Simulation summary

Crystal  Space group  Case  Functional  Strain energy per atom [meV per atom]  Direction-averaged in-plane stress σ_ip (positive for tension) [GPa]
WTaCN  Pm  +3% biaxial strain in the (001) plane  SevenNet-0 (machine-learned potential)  24.80  8.307